First-principles data

- Hf<sub>3</sub>VSi<sub>4</sub> [Pmmm, no. 47]: DFT-r2SCAN energy of formation -0.36 eV per atom
- Na2LuScSeS3 [Pm]: DFT-PBEsol static permittivity 15.2
- In<sub>5</sub>N<sub>2</sub>PAs<sub>2</sub> [R3m, no. 160], (0001) biaxial strain, ε<sub>∥</sub> = +2.4%, ε<sub>⊥</sub> = 0: PET-OMAD-S (machine-learned potential) lowest optical phonon at the zone centre (negative if imaginary) 34.08 cm⁻¹
- Os4Al3Si [P4/mmm]: HISS volume 13.0 Å³ per atom
- AlTaW<sub>4</sub> [Cmmm, no. 65]: EAM (force field) bulk modulus 218 GPa
- zinc-blende gallium antimonide, (110) biaxial strain, ε<sub>∥</sub> = +3%, ε<sub>⊥</sub> = 0: DFT (LDA) energy relative to the unstrained cell 19.46 meV/atom, mean in-plane stress, positive in tension 3.524 GPa
- ZrAlSe [P4/nmm, no. 129], in the unit cell of ZrGaSe: DFT-PBEsol density of states within about 0.2 eV of the Fermi level 0.494 states/eV per atom, Drude plasma energy (mean over directions) 4.195 eV, Drude plasma energy (in the basal plane) 4.810 eV, Drude plasma energy (along c) 2.557 eV, resistivity times mean free path, ρλ (mean over directions) 17.44 10⁻¹⁶ Ω m², resistivity times mean free path, ρλ (in the basal plane) 14.20 10⁻¹⁶ Ω m²
- Sr<sub>3</sub>CaAu<sub>4</sub>P<sub>4</sub> [C2/m, no. 12]: r2SCAN+SOC energy of formation -1.05 eV per atom